Q: What does HSE06 give for orthorhombic Ca2Sn (temperature: 300)?
A: The κ_L,c (300 K, BTE, HSE06) is 1.37 W/(m·K).